Simulation summary

Calculations on wurtzite-structure Al₀.₈₃Sc₀.₁₇N with 12.5% of its cation sites occupied by Lu (σ = 0, single SQS configuration, Al₃₄Sc₈Lu₆N₄₈) with r²SCAN+rVV10 yield a mean Born effective charge of N, ⊥ c of -2.71 e and a mean BEC of N along c of -2.89 e. With r²SCAN+rVV10, we obtain for wurtzite GaN co-doped with Ca (12.5% of cation sites) and Ti (12.5% of cation sites) (σ = 0, single SQS configuration, Ga₃₆Ca₆Ti₆N₄₈) a mean Born effective charge of N, ⊥ c of -2.75 e and a mean BEC of N along c of -2.88 e. With r²SCAN+rVV10, we obtain for wurtzite AlN with Zn on 16.7% of the cation sites and Hf on 16.7% of the cation sites ((0001) film at -2% biaxial strain, one quasi-random Al32Zn8Hf8N48 cell) a mean Born effective charge of N, ⊥ c of -2.66 e and a mean BEC of N along c of -2.81 e. With r²SCAN+rVV10, we obtain for wurtzite GaN co-doped with Mg (8.33% of cation sites) and Nb (4.17% of cation sites) (σ = 0, single SQS configuration, Ga₄₂Mg₄Nb₂N₄₈) a mean Born effective charge of N, ⊥ c of -2.65 e and a mean BEC of N along c of -2.79 e. Calculations on wurtzite GaN co-doped with Mg (16.7% of cation sites) and Zr (16.7% of cation sites) (film orientation (0001), -2% biaxial strain, Ga₃₂Mg₈Zr₈N₄₈ simulation cell, one quasi-random structure) with r²SCAN+rVV10 yield a mean Born effective charge of N, ⊥ c of -2.74 e and a mean BEC of N along c of -2.89 e. With r²SCAN+rVV10, we obtain for wurtzite GaN with Sr on 8.33% of the cation sites and Si on 8.33% of the cation sites (stress-free, one quasi-random Ga40Sr4Si4N48 cell) a mean Born effective charge of N, ⊥ c of -2.68 e and a mean BEC of N along c of -2.81 e. Calculations on wurtzite AlN with Zn on 8.33% of the cation sites and Ti on 8.33% of the cation sites ((0001) film at +3% biaxial strain, one quasi-random Al40Zn4Ti4N48 cell) with r²SCAN+rVV10 yield a mean Born effective charge of N, ⊥ c of -2.61 e and a mean BEC of N along c of -2.87 e. With r²SCAN+rVV10, we obtain for wurtzite AlN with Ca on 8.33% of the cation sites and Si on 8.33% of the cation sites ((0001) film at +2% biaxial strain, one quasi-random Al40Ca4Si4N48 cell) a mean Born effective charge of N, ⊥ c of -2.57 e and a mean BEC of N along c of -2.72 e. Calculations on wurtzite AlN co-doped with In (8.33% of cation sites) and Y (8.33% of cation sites) (σ = 0, single SQS configuration, Al₄₀In₄Y₄N₄₈) with r²SCAN+rVV10 yield a mean Born effective charge of N, ⊥ c of -2.63 e and a mean BEC of N along c of -2.77 e. Calculations on wurtzite AlN co-doped with Zn (6.25% of cation sites) and W (2.08% of cation sites) (σ = 0, single SQS configuration, Al₄₄Zn₃WN₄₈) with r²SCAN+rVV10 yield a mean Born effective charge of N, ⊥ c of -2.53 e and a mean BEC of N along c of -2.71 e. Calculations on wurtzite AlN co-doped with Ca (8.33% of cation sites) and Hf (8.33% of cation sites) (σ = 0, single SQS configuration, Al₄₀Ca₄Hf₄N₄₈) with r²SCAN+rVV10 yield a mean Born effective charge of N, ⊥ c of -2.62 e and a mean BEC of N along c of -2.80 e. With r²SCAN+rVV10, we obtain for wurtzite-structure Al₀.₇₅Sc₀.₂₅N with 16.7% of its cation sites occupied by Ga (film orientation (0001), -3% biaxial strain, Al₂₈Sc₁₂Ga₈N₄₈ simulation cell, one quasi-random structure) a mean Born effective charge of N, ⊥ c of -2.71 e and a mean BEC of N along c of -2.82 e. Calculations on wurtzite AlN co-doped with Ca (16.7% of cation sites) and Si (16.7% of cation sites) (film orientation (0001), +1% biaxial strain, Al₃₂Ca₈Si₈N₄₈ simulation cell, one quasi-random structure) with r²SCAN+rVV10 yield a mean Born effective charge of N, ⊥ c of -2.61 e and a mean BEC of N along c of -2.70 e. With r²SCAN+rVV10, we obtain for wurtzite Al0.67Sc0.33N with Y on 12.5% of the cation sites (stress-free, one quasi-random Al26Sc16Y6N48 cell) a mean Born effective charge of N, ⊥ c of -2.86 e and a mean BEC of N along c of -3.02 e. With r²SCAN+rVV10, we obtain for wurtzite GaN co-doped with Zn (25% of cation sites) and W (8.33% of cation sites) (σ = 0, single SQS configuration, Ga₃₂Zn₁₂W₄N₄₈) (remark: the gap is narrow, which makes responses unsure) a mean Born effective charge of N, ⊥ c of -2.61 e and a mean BEC of N along c of -2.78 e. Calculations on wurtzite GaN with Ca on 16.7% of the cation sites and Ti on 16.7% of the cation sites ((0001) film at 0% biaxial strain, one quasi-random Ga32Ca8Ti8N48 cell) with r²SCAN+rVV10 yield a mean Born effective charge of N, ⊥ c of -2.79 e and a mean BEC of N along c of -2.90 e. With r²SCAN+rVV10, we obtain for wurtzite AlN co-doped with Sr (4.17% of cation sites) and Ge (4.17% of cation sites) (σ = 0, single SQS configuration, Al₄₄Sr₂Ge₂N₄₈) a mean Born effective charge of N, ⊥ c of -2.56 e and a mean BEC of N along c of -2.70 e. With r²SCAN+rVV10, we obtain for cation-deficient wurtzite Al₀.₇₅Sc₀.₂₅N with 2.08% of cation sites vacant to compensate Si on 6.25% of cation sites (film orientation (0001), -3% biaxial strain, Al₃₂Sc₁₂Si₃N₄₈ simulation cell, one quasi-random structure) a mean Born effective charge of N, ⊥ c of -2.70 e and a mean BEC of N along c of -2.82 e. Calculations on wurtzite AlN co-doped with Zn (12.5% of cation sites) and Si (12.5% of cation sites) (σ = 0, single SQS configuration, Al₃₆Zn₆Si₆N₄₈) with r²SCAN+rVV10 yield a mean Born effective charge of N, ⊥ c of -2.54 e and a mean BEC of N along c of -2.68 e. With r²SCAN+rVV10, we obtain for wurtzite Al0.67Sc0.33N with Y on 8.33% of the cation sites ((0001) film at -2% biaxial strain, one quasi-random Al28Sc16Y4N48 cell) a mean Born effective charge of N, ⊥ c of -2.83 e and a mean BEC of N along c of -2.94 e. With r²SCAN+rVV10, we obtain for wurtzite GaN co-doped with Ca (12.5% of cation sites) and Zr (12.5% of cation sites) (σ = 0, single SQS configuration, Ga₃₆Ca₆Zr₆N₄₈) a mean Born effective charge of N, ⊥ c of -2.77 e and a mean BEC of N along c of -2.91 e. With r²SCAN+rVV10, we obtain for wurtzite-structure Al₀.₆₇Sc₀.₃₃N with 8.33% of its cation sites occupied by B (film orientation (0001), +3% biaxial strain, Al₂₈Sc₁₆B₄N₄₈ simulation cell, one quasi-random structure) a mean Born effective charge of N, ⊥ c of -2.77 e and a mean BEC of N along c of -3.05 e. With r²SCAN+rVV10, we obtain for wurtzite Al0.67Sc0.33N with Hf on 4.17% of the cation sites and C on 4.17% of the anion sites (stress-free, one quasi-random Al30Sc16Hf2C2N46 cell) a mean Born effective charge of N, ⊥ c of -2.82 e, a mean BEC of N along c of -2.98 e, a mean Born effective charge of C, ⊥ c of -2.64 e and a mean BEC of C along c of -3.71 e. Calculations on wurtzite GaN co-doped with Mg (8.33% of cation sites) and Ge (8.33% of cation sites) (σ = 0, single SQS configuration, Ga₄₀Mg₄Ge₄N₄₈) with r²SCAN+rVV10 yield a mean Born effective charge of N, ⊥ c of -2.61 e and a mean BEC of N along c of -2.73 e.